First-principles data

At the RPBE ΔSCF on r2SCAN+rVV10 geometries level, a surface Mo atom (bonded to H, 2 O and 10 Mo; 1.1 Å below the adsorbate-free surface's top heavy atom) beside reacted SiH2(NEt2)2 (split into C8H21N2Si (on O) and H (on Mo)) on Mo(110) with one threefold-site O atom per two top-layer Mo atoms (2×1 periodicity) (adsorbed at a surface density of 0.55 × 10¹⁴ per cm²) (remark: its lab check passed, but had no case like this; other products may be lower) shows a Mo 3d5/2 BE (vs. EF, one-point calibration to experiment) of 228.13 eV and a Mo 3d5/2 relative binding energy (substrate line set to zero) of 0.23 eV.